Simulation summary

formula, symmetry, method, remark, magnetization M [μB/atom]
HfAu2, "I4/mmm, No. 139", DFT (r2SCAN), the magnetic order is undecided, 0.06
Ti2B2C, "P63/mmc, No. 194", DFT (r2SCAN), -, 0.00
LaIr3Zn2, P6/mmm, DFT (r2SCAN), -, 0.00
TlInPo, "P3m1, No. 156", r²SCAN+rVV10, -, 0.00
CsSiH3, "P21/m, No. 11", r²SCAN+rVV10, -, 0.00
V2Os, "P-3m1, No. 164", DFT (r2SCAN), -, 0.02
SrOs2O6, "P-31m, No. 162", DFT (r2SCAN), -, 0.00
Rb2KMoO3F3, "R3, No. 146", DFT (r2SCAN), -, 0.00
Ca5Sn3, "I4/mcm, No. 140", DFT (r2SCAN), -, 0.00
Tl4SiO4, "I41/a, No. 88", hybrid DFT (HSE06), -, 0.00
Hf2In2CCl2, R-3m, r²SCAN+rVV10, -, 0.00
Ba2AuN, "P-3m1, No. 164", r²SCAN+rVV10, -, 0.00
TaNI, "Pmmn, No. 59", r²SCAN+rVV10, -, 0.00
AgCu2S2, "P-421m, No. 113", DFT-PBEsol, -, 0.00
Zr3As, "I-4, No. 82", DFT (r2SCAN), -, 0.00
TeO2, P3121, r²SCAN+rVV10, -, 0.00
ScTiCuBe3, "R3m, No. 160", DFT (r2SCAN), -, 0.00
In2GeS2, "R-3m, No. 166", r²SCAN+rVV10, -, 0.00
LiSi2N3, "Cmc21, No. 36", BEEF-vdW, -, 0.00
NaBiP2Se6, "P21, No. 4", r²SCAN+rVV10, -, 0.00
TiRu3, "Pm-3m, No. 221", DFT (r2SCAN), -, 0.00
Rb2ScNpO6, "Fm-3m, No. 225", DFT (r2SCAN), -, 0.00
h-BN, -, r²SCAN+D4, -, 0.00
Rb3BP2, "P42/mnm, No. 136", r²SCAN+rVV10, -, 0.00